When a single O atom on freestanding pristine 1L h-BN is calculated with r²SCAN+rVV10 (remark: barely checked against measurements), the atomic binding energy at the strongest binding site (free-atom reference, exothermic positive) is 1.55 eV and the energy relative to ½ O2 (at its deepest site) is 1.26 eV.

When the Mn-Mn pair (Mn on Co's site) in Co (Fm-3m, no. 225) (108-site supercell, 4.98 Å apart, on lattice sites 4.97 Å apart, sharing 1 host neighbour, parallel moments) is calculated with RPBE on rescaled r²SCAN geometries (remark: the same calculation in r2SCAN missed its lab check on indium's pairs in Cu and Ag), the E_bind (> 0 attractive, < 0 repulsive) is -0.011 eV.

When the N-S pair (interstitial N and S on Cu's site) in Cu (Fm-3m, no. 225) (108-site supercell, pair distance 3.36 Å, no shared host neighbors, N coordinated to 6 Cu) is calculated with DFT (r2SCAN) (remark: not checked against measurements), the E_bind (> 0 attractive, < 0 repulsive) is 0.181 eV.

When single Al atom on freestanding monolayer 1H-MoTe2 with an O_Te substitutional defect in the upper face is calculated with r²SCAN+rVV10 (remark: this method missed its lab check), the maximum binding energy over all sites, relative to the free atom (positive = bound) is 2.71 eV, the transition-state energy for penetration relative to the free atom is -0.31 eV, the E_f at the lowest-energy site (μ_Al = bulk Al) is 1.02 eV, the saddle-point energy for Al permeation through the sheet, relative to bulk Al is 3.42 eV, the energy relative to an adatom on the pristine sheet at its deepest site is -1.25 eV and the transition-state energy for passing through the sheet, relative to an adatom on the pristine sheet is 1.15 eV.

When lone chromium adatom on suspended monolayer 1H-MoSe2 with one Mo and three of its coordinating Se atoms missing, cut from the upper surface is calculated with RPBE on r²SCAN+rVV10 geometries (remark: the same calculation in r2SCAN+rVV10 missed its lab check), the maximum binding energy over all sites, relative to the free atom (positive = bound) is 3.88 eV, the transition-state energy for penetration relative to the free atom is -2.72 eV, the energy relative to an adatom on the pristine sheet at its deepest site is -3.24 eV and the transition-state energy for passing through the sheet, relative to an adatom on the pristine sheet is -2.07 eV.

We ran r²SCAN+rVV10 on one Mo atom on free-standing graphene with a trivacancy (remark: this method missed its lab check) and found that its maximum binding energy over all sites, relative to the free atom (positive = bound) is 7.75 eV, its E_f at the lowest-energy site (μ_Mo = bulk Mo) is -1.76 eV and its energy relative to an adatom on the pristine sheet at its deepest site is -7.46 eV.

When the Ru-F pair (Ru on Al's site and F off-centre on a vacant Al site) in Al (Fm-3m, no. 225) (108-site cell, d_pair = 3.42 Å, site-to-site distance 2.82 Å, 1 host neighbor in common, CN(F–Al) = 3) is calculated with DFT (r2SCAN) (remark: this method missed its lab check on indium's pairs in Cu and Ag; may include binding to the vacancy beside F; may not be converged with the k-mesh), the E_bind (> 0 attractive, < 0 repulsive) is -0.015 eV.

We ran rev-vdW-DF2 on r²SCAN+rVV10 geometries on one Rh atom on free-standing monolayer h-BN with a single B vacancy, at 6% biaxial tension (remark: the same calculation in r2SCAN+rVV10 missed its lab check) and found that its maximum binding energy over all sites, relative to the free atom (positive = bound) is 9.12 eV, its transition-state energy for penetration relative to the free atom is -8.07 eV, its energy relative to an adatom on the pristine sheet at its deepest site is -7.33 eV and its transition-state energy for passing through the sheet, relative to an adatom on the pristine sheet is -6.28 eV.

We ran RPBE on r²SCAN+rVV10 geometries on free-standing monolayer 1H-MoS2 with one Re_Mo substitutional defect and one adsorbed Ag atom (remark: the same calculation in r2SCAN+rVV10 missed its lab check) and found that its maximum binding energy over all sites, relative to the free atom (positive = bound) is 0.35 eV, its transition-state energy for penetration relative to the free atom is 5.66 eV, its energy relative to an adatom on the pristine sheet at its deepest site is -0.19 eV and its transition-state energy for passing through the sheet, relative to an adatom on the pristine sheet is 5.82 eV.

When one P atom on free-standing monolayer h-BN with a single N vacancy (the relaxed defect's two sides differ, and one is called the upper) is calculated with RPBE-D3(0) on r²SCAN+rVV10 geometries (remark: barely checked against measurements), the atomic binding energy at the strongest binding site (free-atom reference, exothermic positive) is 6.82 eV and the energy relative to an adatom on the pristine sheet (at its deepest site) is -6.68 eV.

When single manganese adatom on suspended monolayer HfSe2 (1T polytype) without defects is calculated with rev-vdW-DF2 on r²SCAN+rVV10 geometries (remark: the same calculation in r2SCAN+rVV10 missed its lab check; may not be converged), the maximum binding energy over all sites, relative to the free atom (positive = bound) is 2.30 eV and the transition-state energy for penetration relative to the free atom is -0.54 eV.

We ran r²SCAN+rVV10 on single Ir atom on freestanding pristine monolayer InSe (remark: this method missed its lab check) and found that its maximum binding energy over all sites, relative to the free atom (positive = bound) is 5.65 eV, its transition-state energy for penetration relative to the free atom is -3.49 eV, its E_f at the lowest-energy site (μ_Ir = bulk Ir) is 1.93 eV and its saddle-point energy for Ir permeation through the sheet, relative to bulk Ir is 4.09 eV.

We ran r²SCAN+rVV10 on single lead adatom on suspended monolayer HfSe2 (1T polytype) without defects (remark: this method missed its lab check; may not be converged) and found that its maximum binding energy over all sites, relative to the free atom (positive = bound) is 1.85 eV, its transition-state energy for penetration relative to the free atom is 2.24 eV, its E_f at the lowest-energy site (μ_Pb = bulk Pb) is 1.25 eV and its saddle-point energy for Pb permeation through the sheet, relative to bulk Pb is 5.34 eV.

We ran RPBE on r²SCAN+rVV10 geometries on a single Hf atom on freestanding graphene containing a 21.8° tilt grain boundary composed of 5-7 rings (remark: the same calculation in r2SCAN+rVV10 missed its lab check) and found that its maximum binding energy over all sites, relative to the free atom (positive = bound) is 1.89 eV, its transition-state energy for penetration relative to the free atom is 1.92 eV, its energy relative to an adatom on the pristine sheet at its deepest site is -1.01 eV and its transition-state energy for passing through the sheet, relative to an adatom on the pristine sheet is 2.81 eV.

We ran r²SCAN+rVV10 on one Ca atom on free-standing monolayer 1H-MoS2 with two neighbouring empty S columns (remark: this method missed its lab check; a lower state that displaces an atom of the sheet isn't counted) and found that its maximum binding energy over all sites, relative to the free atom (positive = bound) is 4.52 eV, its E_f at the lowest-energy site (μ_Ca = bulk Ca) is -2.28 eV and its energy relative to an adatom on the pristine sheet at its deepest site is -2.75 eV.

We ran RPBE on r²SCAN+rVV10 geometries on a single Na atom on free-standing 1L 1H-MoS2 with one S vacancy in the upper face at ε = +4% (biaxial tension) (remark: the same calculation in r2SCAN+rVV10 missed its lab check) and found that its maximum binding energy over all sites, relative to the free atom (positive = bound) is 2.16 eV, its transition-state energy for penetration relative to the free atom is 2.95 eV, its energy relative to an adatom on the pristine sheet at its deepest site is -0.68 eV and its transition-state energy for passing through the sheet, relative to an adatom on the pristine sheet is 4.43 eV.

We ran DFT (r2SCAN) on the Ti-F pair (Ti on Al's site and interstitial F) in CuAl2 (I4/mcm) (θ phase structure, 96-site supercell, 1.90 Å apart, sharing no host neighbours, F beside 1 Al) (remark: not checked against measurements; the interaction reaches far, so further shells and periodic images may matter) and found that its E_bind (> 0 attractive, < 0 repulsive) is -0.485 eV.

We ran rev-vdW-DF2 on r²SCAN+rVV10 geometries on one Pb atom on free-standing monolayer h-BN with a single B vacancy whose 3 rim atoms are replaced by O (remark: the same calculation in r2SCAN+rVV10 missed its lab check) and found that its maximum binding energy over all sites, relative to the free atom (positive = bound) is 0.56 eV, its transition-state energy for penetration relative to the free atom is 5.01 eV, its energy relative to an adatom on the pristine sheet at its deepest site is -0.07 eV and its transition-state energy for passing through the sheet, relative to an adatom on the pristine sheet is 5.49 eV.

When lone Hf atom on a substrate-free pristine 1H-MoTe2 single layer is calculated with rev-vdW-DF2 on r²SCAN+rVV10 geometries (remark: the same calculation in r2SCAN+rVV10 missed its lab check), the maximum binding energy over all sites, relative to the free atom (positive = bound) is 5.53 eV.

We ran r²SCAN+rVV10 on lone Au atom on a substrate-free pristine 1H-WSe2 single layer (remark: this method missed its lab check) and found that its maximum binding energy over all sites, relative to the free atom (positive = bound) is 0.95 eV, its transition-state energy for penetration relative to the free atom is 3.38 eV, its E_f at the lowest-energy site (μ_Au = bulk Au) is 2.87 eV and its saddle-point energy for Au permeation through the sheet, relative to bulk Au is 7.20 eV.

We ran RPBE on rescaled r²SCAN geometries on the Cu-C pair (Cu on Ir's site and interstitial C) in Ir (Fm-3m, no. 225) (108-site supercell, pair separation 4.33 Å, 1 common host neighbor, C coordinated by 6 Ir) (remark: not checked against measurements) and found that its E_bind (> 0 attractive, < 0 repulsive) is 0.043 eV.

We ran r²SCAN+rVV10 on one Rh atom on suspended graphene with a C mono-vacancy under 6% tensile biaxial strain (remark: this method missed its lab check) and found that its maximum binding energy over all sites, relative to the free atom (positive = bound) is 9.10 eV, its transition-state energy for penetration relative to the free atom is -7.69 eV, its E_f at the lowest-energy site (μ_Rh = bulk Rh) is -3.32 eV, its saddle-point energy for Rh permeation through the sheet, relative to bulk Rh is -1.90 eV, its energy relative to an adatom on the pristine sheet at its deepest site is -7.07 eV and its transition-state energy for passing through the sheet, relative to an adatom on the pristine sheet is -5.65 eV.

When the O-O pair (interstitial O) in RuAl (Pm-3m, no. 221) (CsCl type structure, 108-site supercell, 3.73 Å apart, sharing no host neighbours, each O beside 2 Al and 3 Ru) is calculated with PBEsol on rescaled r²SCAN geometries (remark: not checked against measurements; the interaction reaches far, so further shells and periodic images may matter), the E_bind (> 0 attractive, < 0 repulsive) is -0.219 eV.

We ran r²SCAN+rVV10 on one Mo atom on free-standing monolayer 1H-MoS2 with three empty S columns about one ring (remark: this method missed its lab check) and found that its maximum binding energy over all sites, relative to the free atom (positive = bound) is 5.38 eV, its transition-state energy for penetration relative to the free atom is -3.47 eV, its E_f at the lowest-energy site (μ_Mo = bulk Mo) is 0.61 eV, its saddle-point energy for Mo permeation through the sheet, relative to bulk Mo is 2.52 eV, its energy relative to an adatom on the pristine sheet at its deepest site is -4.20 eV and its transition-state energy for passing through the sheet, relative to an adatom on the pristine sheet is -2.29 eV.